Computed values

Q: What does hybrid DFT (HSE06) give for Ga_Pt in Pt3Al (space group Pm-3m) (1/24 substitution) (remark: doubtful: it includes the strain energy of another functional's geometry)?
A: The substitutional energy is -1.3 eV.

Task: estimate the DFT (r2SCAN) result for a (0 0 1) slab of Co4CuSe8 (space group F-43m) (9.8 Å thick layer).
Answer: D(E) averaged from about 0.2 eV below to about 0.2 eV above EF 0.599 states/eV per atom

Task: estimate the DFT-PBEsol result for a (0001) slab of Pd2Cu7 (space group P-31m) (12.5 Å thick layer).
Answer: γ_surf 1.8 J/m²

Task: estimate the DFT (LDA) result for N substituting for O in HoOH (space group F-43m) (25% N).
Answer: net magnetic moment of the simulation cell (spin only) 17 μB and highest spin moment of any atom 4.110 μB

Q: What does rev-vdW-DF2 give for an atomically thin sheet of Cu2MoSe4 (space group P-42m) (1L)?
A: The calculated E_gap is 0.9 eV.

Task: estimate the vdW-DF-C09 result for Ir_Fe in iron monoaluminide (space group Pm-3m) (1/16 substitution) (remark: doubtful: it includes the strain energy of another functional's geometry).
Answer: substitutional energy -0.7 eV

Q: What does DFT (r2SCAN) give for a (10-10) slab of CdSn3Se4 (space group R-3m) (3.6 Å thick layer)?
A: The γ_surf is 0.3 J/m².

Task: estimate the PET-OMAD-S (machine-learned potential) result for a (0 0 1) slab of CaPtGe (space group P21/c) (13.9 Å thick layer).
Answer: γ_surf 1.2 J/m²

Task: estimate the DFT (r2SCAN) result for Rb9BaCu2Sb4 (space group P1) (middle pair) (remark: doubtful: the moment doesn't fit the electron count, so bands are partly filled on this k-mesh).
Answer: net magnetic moment of the simulation cell (spin only) 1.053 μB and highest spin moment of any atom 0.054 μB

Task: estimate the PET-OMat-S (machine-learned potential) result for In3Ga2As4Sb (space group R3m).
Answer: compression modulus 47 GPa

Q: What does DFT (r2SCAN) give for a neutral Zr vacancy in LaZrTe3 (space group C2/m) (30-atom cell)?
A: The average outward movement of the atoms coordinating the defect site is 0.039 Å and the maximum displacement of a host atom from its unrelaxed position is 0.135 Å.

Task: estimate the DFT (r2SCAN) result for AuCuIn4 (space group P4/mmm).
Answer: lattice constant a 4.532 Å, c-axis length 6.507 Å, density 8.945 g/cc, average nearest-neighbor distance 2.759 Å and minimum interatomic distance 2.743 Å

Q: What does HISS give for a (1 0 0) slab of GaAl4PSb4 (space group Imm2) (6.4 Å thick layer)?
A: The valence band maximum below the vacuum level is 5.7 eV.

Task: estimate the hybrid DFT (HSE06) result for the (100) surface of TaMoO4 (space group Cmmm) (10.4 Å film) (remark: doubtful: it includes the strain energy of another functional's geometry).
Answer: γ_surf 0.8 J/m²

Task: estimate the DFT (r2SCAN) result for a (1 0 0) slab of dihafnium silicide (space group I4/mcm) (6.5 Å thick layer).
Answer: D(E) averaged from about 0.2 eV below to about 0.2 eV above EF 0.723 states/eV per atom

Task: estimate the hybrid DFT (HSE06) result for Fe_Pt⁰ in Fe3Co4Pt (space group I4/mmm) (supercell of 32 atoms).
Answer: D(E) averaged from about 0.4 eV below to about 0.4 eV above EF 0.268 states/eV per atom, spin polarisation in the vicinity of the Fermi level -20.02 %, net magnetic moment of the simulation cell (spin only) 70.58 μB and highest spin moment of any atom 3.398 μB

Q: What does DFT (LDA) give for a slab cut parallel to the (100) plane of Cd3Zn2S5 (parent-cubic {110} orientation, with a thickness of about 8 Å)?
A: The conduction band minimum below the vacuum level is 4.4 eV.

Task: estimate the DFT (r2SCAN) result for a (1 0 0) slab of Nb8Ir (space group I4/mmm) (19.4 Å thick layer).
Answer: work function 3.7 eV

Q: What does BEEF-vdW give for Co_Bi in zircon-type bismuth vanadate (1/8 substitution)?
A: The net magnetic moment of the simulation cell (spin only) is 3.999 μB and the highest spin moment of any atom is 2.822 μB.

Q: What does DFT (r2SCAN) give for V_Sr⁰ in BaSrPdAg (space group F-43m) (32-atom host supercell, chemical potentials taken from the elemental phases)?
A: The E_f is 1.4 eV.

Q: What does LDA+U give for an atomically thin sheet of cobalt(II) bromide (space group P-3m1) (4L)?
A: The conduction band minimum below the vacuum level is 4.8 eV.

Q: What does DFT (r2SCAN) give for a (1 0 0) slab of VRuGa (space group I4mm) (10.5 Å thick layer)?
A: The work function is 4.2 eV.

Q: What does DFT (r2SCAN) give for P_As in Pd3As (space group P1) (1/8 substitution)?
A: The lattice constant a is 4.820 Å, the lattice constant b is 7.487 Å, the c-axis length is 7.491 Å, the mean dopant-site bond length (CN = 9) is 2.491 Å and the lattice volume change on a per-atom basis is -0.722 %.

Task: estimate the hybrid DFT (HSE06) result for a (1 1 0) slab of BaPdGe (space group P213) (14.3 Å thick layer).
Answer: D(E) averaged from about 0.2 eV below to about 0.2 eV above EF 0.265 states/eV per atom

Task: estimate the DFT-PBEsol result for In_Cd (site 2 of 6) in cadmium oxide (space group P3m1) (1/24 substitution) (remark: doubtful).
Answer: substitutional energy -1.3 eV

Q: What does MACE-MPA-0 (machine-learned potential) give for the (010) surface of LiCdInSe3 (space group Cm) (4.2 Å film)?
A: The γ_surf is 0.3 J/m².

Task: estimate the DFT (r2SCAN) result for a (10-10) slab of Nb4W3Mo2 (space group P-3m1) (7.8 Å thick layer).
Answer: γ_surf 3.2 J/m²

Task: estimate the hybrid DFT (HSE06) result for the (10-10) surface of In (space group P63/m) (10.1 Å film).
Answer: D(E) averaged from about 0.2 eV below to about 0.2 eV above EF 0.301 states/eV per atom

Q: What does HSE12 give for an atomically thin sheet of Mg2SeI2 (space group R-3m) (1L)?
A: The calculated E_gap is 3.8 eV.

Q: What does DFT (r2SCAN) give for Y_Sc⁰ (site 2 of 2) in YSc3Al2N6 (space group P2/m) (24-atom host supercell, chemical potentials taken from the elemental phases) (remark: doubtful: a reported test of magnetic order or of stability may not show what is said of it)?
A: The E_f is 0.7 eV.

Task: estimate the rev-vdW-DF2 result for MnPtS4 (space group P2/m) (remark: doubtful: it relaxed to a cell whose proportions differ from the given one's by over 8%).
Answer: formation energy from the elements -0.5 eV atom⁻¹

Q: What does hybrid DFT (HSE06) give for Mg_Ag⁰ (8-fold site) in Mg3Ag4Al (space group R-3m) (supercell of 32 atoms)?
A: The D(E) averaged from about 0.4 eV below to about 0.4 eV above EF is 0.219 states/eV per atom.